We ran r2SCAN molecular dynamics on the recoil ejection of SiH3 from the surface of H-capped Si(110) (one H per top Si) after extra H uptake of 6.4 per nm² (kick along the outward normal to the group SiH3 as a whole, which has 1 Si-Si bond to the surface and whose Si lies 1.36 Å below the highest atom, 1.25 nm² cell at 0 K, one trajectory after a recoil of 5.11 eV) and found that its magnetisation integrated within the SiH3 group's atomic spheres at t = 9.19 fs is 0.00 μB, its magnetisation integrated within the SiH3 group's atomic spheres at t = 19.71 fs is 0.00 μB, its magnetisation integrated within the SiH3 group's atomic spheres at t = 31.65 fs is 0.00 μB, its magnetisation integrated within the SiH3 group's atomic spheres at t = 44.49 fs is 0.00 μB, its magnetisation integrated within the SiH3 group's atomic spheres at t = 62.03 fs is 0.24 μB and its magnetisation integrated within the SiH3 group's atomic spheres at t = 84.03 fs is 0.27 μB.